Computed values

formula & space group & case & theory & remark & formation enthalpy [eV] \\
\hline
TaSi$_{2}$C$_{3}$ & Cm & neutral tantalum vacancy defect (site 1 of 2), supercell size: 36 atoms, reference: pure elements & DFT-HSE06 & doubtful: it includes the strain energy of another functional's geometry & 1.88 \\
Rb2ThPbS4 & P2/m & neutral Th vacancy, 32-atom cell, from the pure elements & GAM & doubtful: it includes the strain energy of another functional's geometry & 8.85 \\
ordered Ta$_{0.125}$Nb$_{0.875}$P & Cmm2 & neutral tantalum-on-niobium antisite (site 3 of 4), supercell size: 32 atoms, reference: pure elements & DFT-HSE06 & doubtful: it includes the strain energy of another functional's geometry & 0.15 \\
Hf$_{5}$Se$_{4}$ & I4/m & neutral hafnium vacancy defect (13-fold site), 27-atom simulation cell, Hf-rich chemical potentials & DFT-r2SCAN & - & 1.24 \\
SnGe7Se7Te & Pmm2 & neutral Se vacancy (site 4 of 5), 32-atom cell, from the pure elements & DFT-HSE06 & doubtful: it includes the strain energy of another functional's geometry & 1.91 \\
Al$_{2}$SSe$_{2}$ & I4$_{1}$md & neutral aluminum vacancy defect, supercell size: 30 atoms, reference: pure elements & PET-OMat-S+D3(BJ) (machine-learned potential) & - & 3.38 \\
TaWMo$_{2}$ & P4/mmm & neutral tungsten-on-molybdenum antisite, supercell size: 32 atoms, reference: pure elements & DFT-PBEsol & - & 0.10 \\
Pt$_{7}$Al & Fm$\bar{3}$m & neutral aluminum vacancy defect, 32-atom simulation cell, Al-rich chemical potentials & PET-MAD-S 1.6 (machine-learned potential) & - & 2.78 \\
TlCuMnSe2 & I-4m2 & neutral Mn-on-Cu antisite, 25-atom cell, from the pure elements & DFT-PBEsol & not the ground state & 0.82 \\
ZrIr$_{2}$In & P4/mmm & neutral zirconium vacancy defect, supercell size: 32 atoms, reference: pure elements & rev-vdW-DF2 & doubtful: it includes the strain energy of another functional's geometry & 2.80 \\
Al2GaInP4 & R3m & neutral vacant gallium site (VGa), 32-atom cell, from the pure elements & PET-OMat-S (machine-learned potential) & - & 4.21 \\
InAl4AsSb4 & R3m & neutral Sb vacancy (site 2 of 4), 70-atom cell, from the pure elements & DFT (LDA) & doubtful: it includes the strain energy of another functional's geometry & 2.99 \\
MgSc4Ir2Cu & R-3m & neutral Cu vacancy, 32-atom cell, from the pure elements & MACE-MPA-0 (machine-learned potential) & - & 0.56 \\
Sr8In2P & P-1 & neutral In interstitial, 33-atom cell, from the pure elements & r²SCAN+SOC & doubtful: it includes the strain energy of another functional's geometry & -0.75 \\
Cs$_{2}$NaCrF$_{6}$ & Fm$\bar{3}$m & neutral chromium vacancy defect, supercell size: 40 atoms, reference: pure elements & r²SCAN+rVV10 & doubtful: the run may have ended in a false, metastable or unconverged electronic or spin state & 12.81 \\
Al$_{4}$TiGeO$_{10}$ & Amm2 & neutral titanium-on-aluminum antisite (site 2 of 2), supercell size: 48 atoms, reference: pure elements & r²SCAN+D3(BJ) & - & 0.77 \\
YSc3In2N6 & Amm2 & neutral N vacancy (next to 1 In and 5 Sc), 24-atom cell, from the pure elements & DFT-r2SCAN & - & 3.76 \\
Mg$_{2}$Pt$_{6}$B & Fm$\bar{3}$m & neutral magnesium vacancy defect, supercell size: 36 atoms, reference: pure elements & PET-OMat-S (machine-learned potential) & - & 3.35 \\
HfCoIn$_{5}$ & P4/mmm & neutral hafnium-on-cobalt antisite, supercell size: 28 atoms, reference: pure elements & N12 & doubtful: it includes the strain energy of another functional's geometry & 1.75 \\
In$_{2}$Ga$_{2}$SSe$_{3}$ & P3m1 & neutral gallium vacancy defect (site 2 of 4), supercell size: 48 atoms, reference: pure elements & DFT (LDA) & doubtful: it includes the strain energy of another functional's geometry & 2.37 \\
Zr$_{6}$BI$_{12}$ & R$\bar{3}$ & neutral boron self-interstitial, supercell size: 38 atoms, reference: pure elements & BEEF-vdW & doubtful: it includes the strain energy of another functional's geometry & 1.26 \\
In$_{2}$CuMnS$_{4}$ & I$\bar{4}$2m & neutral sulfur vacancy defect, supercell size: 32 atoms, reference: pure elements & r²SCAN+rVV10 & - & 1.05 \\
FeCo3B4 & Pm & neutral Co vacancy (site 2 of 3), 32-atom cell, from the pure elements & DFT-r2SCAN & - & 1.52 \\
Sr$_{2}$LaRh$_{4}$Sb$_{3}$ & P$\bar{4}$m2 & neutral strontium vacancy defect, supercell size: 30 atoms, reference: pure elements & MACE-MPA-0 (machine-learned potential) & - & 2.69 \\